NiAl (space group Pm$\bar{3}$m), [1$\bar{1}$1]-oriented step edge on the (110) face, unreconstructed, one layer high, from the vicinal (3 2 -1) surface with terraces 5.8 Å wide; PBEsol (remark: the same calculation in r2SCAN+rVV10 missed its lab check); step formation energy per period: 728 meV; step formation energy per length: 146.9 meV/Å
CoSi2, A step (close-packed, with a square microfacet) on the (111) surface, fluorite structure, unreconstructed, terrace ending in a whole Si-Co-Si layer, one layer high, from the vicinal (335) surface with terraces 11.9 Å wide, second lowest-energy edge termination in PBEsol at midway chemical potentials, whose least coordinated atom is Si with 5 neighbours, stoichiometric; LDA on rescaled PBEsol geometries (remark: the same calculation in r2SCAN+rVV10 missed its lab check); step formation energy per period: 1278 meV; step formation energy per length: 341.7 meV/Å
Rh (space group Fm$\bar{3}$m), close-packed step with a triangular microfacet (type B) between (111) terraces, unreconstructed, one layer high, from the vicinal (553) surface with terraces 10.0 Å wide; RPBE on rescaled PBEsol geometries (remark: the same calculation in r2SCAN+rVV10 missed its lab check); step formation energy per period: 404 meV; step formation energy per length: 148.5 meV/Å
Pb (space group Fm-3m), B step (close-packed, with a triangular microfacet) on the (111) surface, unreconstructed, one layer high, from the vicinal (332) surface with terraces 16.1 Å wide; LDA on rescaled PBEsol geometries (remark: the same calculation in r2SCAN+rVV10 missed its lab check; not converged with the slab's thickness or the k-mesh); step formation energy per period: 120 meV; step formation energy per length: 34.7 meV/Å
MoSi2, step along [1-11] on the (110) surface, C11b structure, unreconstructed, one layer high, from the vicinal (2 1 -1) surface with terraces 5.9 Å wide, second lowest-energy edge termination in PBEsol at midway chemical potentials, whose least coordinated atom is Si with 5 neighbours, with 1 more Si atom per period than the crystal and its terraces would have; r²SCAN+rVV10 on rescaled PBEsol geometries (remark: this method missed its lab check); step formation energy per period (chemical potentials midway between the pure elements' limits): 933 meV; step formation energy per length (chemical potentials midway between the pure elements' limits): 206.8 meV/Å; step formation energy per period (Mo-rich, at pure Mo's chemical potential): 1301 meV; step formation energy per period (Si-rich, at pure Si's chemical potential): 566 meV
RuAl (space group Pm$\bar{3}$m), [1$\bar{1}$0]-oriented step edge on the (110) face, unreconstructed, one layer high, from the vicinal (2 2 -1) surface with terraces 6.0 Å wide, lowest-energy edge termination in PBEsol at midway chemical potentials, whose least coordinated atom is Al with 7 neighbours, with 0.5 more Al atoms per period than the crystal and its terraces would have; PBEsol (remark: the same calculation in r2SCAN+rVV10 missed its lab check); step formation energy per period (chemical potentials midway between the pure elements' limits): 190 meV; step formation energy per length (chemical potentials midway between the pure elements' limits): 45.1 meV/Å; step formation energy per period (Ru-rich, at pure Ru's chemical potential): 497 meV; step formation energy per period (Al-rich, at pure Al's chemical potential): -117 meV
Cu (space group Fm$\bar{3}$m), [1$\bar{1}$2]-oriented step edge on the (110) face, unreconstructed, one layer high, from the vicinal (11 9 -1) surface with terraces 10.3 Å wide; PBEsol (remark: the same calculation in r2SCAN+rVV10 missed its lab check); step formation energy per period: 176 meV; step formation energy per length: 40.3 meV/Å
Ru (space group P63/mmc), step along [0001] on the (10-10) surface, unreconstructed, terrace ending in a close pair of planes, one layer high, from the vicinal (3-1-20) surface with terraces 6.7 Å wide, lowest-energy edge termination in PBEsol, whose least coordinated atom is Ru with 7 neighbours; RPBE on rescaled PBEsol geometries (remark: the same calculation in r2SCAN+rVV10 missed its lab check); step formation energy per period: 951 meV; step formation energy per length: 221.3 meV/Å
W (space group Im-3m), step along [1-11] on the (110) surface, unreconstructed, one layer high, from the vicinal (5 4 -1) surface with terraces 11.6 Å wide; r²SCAN+rVV10 on rescaled PBEsol geometries (remark: this method missed its lab check); step formation energy per period: 580 meV; step formation energy per length: 211.4 meV/Å
Al (space group Fm-3m), A step (close-packed, with a square microfacet) on the (111) surface, unreconstructed, one layer high, from the vicinal (112) surface with terraces 6.6 Å wide; LDA on rescaled PBEsol geometries (remark: the same calculation in r2SCAN+rVV10 missed its lab check; not converged with the slab's thickness or the k-mesh); step formation energy per period: 255 meV; step formation energy per length: 90.3 meV/Å
NiSi$_{2}$, A-type step on the (111) surface, fluorite structure, unreconstructed, terrace ending in a whole Si-Ni-Si layer, one layer high, from the vicinal (112) surface with terraces 8.8 Å wide, third lowest-energy edge termination in PBEsol at midway chemical potentials, whose least coordinated atom is Ni with 4 neighbours, with 1 fewer Si atom per period than the crystal and its terraces would have; PBEsol (remark: the same calculation in r2SCAN+rVV10 missed its lab check); step formation energy per period (chemical potentials midway between the pure elements' limits): 1043 meV; step formation energy per length (chemical potentials midway between the pure elements' limits): 273.5 meV/Å; step formation energy per period (Ni-rich, at pure Ni's chemical potential): 705 meV; step formation energy per period (Si-rich, at pure Si's chemical potential): 1381 meV
Mo (space group Im$\bar{3}$m), [001]-oriented step edge on the (110) face, unreconstructed, one layer high, from the vicinal (210) surface with terraces 6.6 Å wide; r²SCAN+rVV10 on rescaled PBEsol geometries (remark: this method missed its lab check); step formation energy per period: 732 meV; step formation energy per length: 232.4 meV/Å
TiN (space group Fm$\bar{3}$m), A step, running along a close-packed direction and exposing a square microfacet, on N-terminated (111) terraces, unreconstructed, one layer high, from the vicinal (112) surface with terraces 6.9 Å wide, lowest-energy edge termination in PBEsol at midway chemical potentials, whose least coordinated atom is N with 3 neighbours, with 0.33 fewer N atoms per period than the crystal and its terraces would have; LDA on rescaled PBEsol geometries (remark: the same calculation in r2SCAN+rVV10 missed its lab check; the unreconstructed terrace may be unstable against steps); step formation energy per period (chemical potentials midway between the pure elements' limits): -852 meV; step formation energy per length (chemical potentials midway between the pure elements' limits): -288.1 meV/Å; step formation energy per period (Ti-rich, at pure Ti's chemical potential): -1578 meV; step formation energy per period (N-rich, at pure N's chemical potential): -126 meV
Al$_{3}$Sc, close-packed step with a triangular microfacet (type B) between (111) terraces, L12 structure, unreconstructed, one layer high, from the vicinal (221) surface with terraces 8.3 Å wide, lowest-energy edge termination in PBEsol at midway chemical potentials, whose least coordinated atom is Sc with 7 neighbours, with 0.33 more Sc atoms per period than the crystal and its terraces would have; PBEsol (remark: the same calculation in r2SCAN+rVV10 missed its lab check); step formation energy per period (chemical potentials midway between the pure elements' limits): 626 meV; step formation energy per length (chemical potentials midway between the pure elements' limits): 108.6 meV/Å; step formation energy per period (Al-rich, at pure Al's chemical potential): 939 meV; step formation energy per period (Sc-rich, at pure Sc's chemical potential): 312 meV
WSi$_{2}$, [1$\bar{1}$1]-oriented step edge on the (110) face, C11b structure, unreconstructed, one layer high, from the vicinal (2 1 -1) surface with terraces 5.9 Å wide, third lowest-energy edge termination in PBEsol at midway chemical potentials, whose least coordinated atom is W with 5 neighbours, with 1 fewer Si atom per period than the crystal and its terraces would have; LDA on rescaled PBEsol geometries (remark: the same calculation in r2SCAN+rVV10 missed its lab check); step formation energy per period (chemical potentials midway between the pure elements' limits): 1976 meV; step formation energy per length (chemical potentials midway between the pure elements' limits): 438.8 meV/Å; step formation energy per period (W-rich, at pure W's chemical potential): 1652 meV; step formation energy per period (Si-rich, at pure Si's chemical potential): 2300 meV
Ta (space group Im$\bar{3}$m), [001]-oriented step edge on the (110) face, unreconstructed, one layer high, from the vicinal (310) surface with terraces 4.6 Å wide; r²SCAN+rVV10 on rescaled PBEsol geometries (remark: this method missed its lab check); step formation energy per period: 503 meV; step formation energy per length: 152.4 meV/Å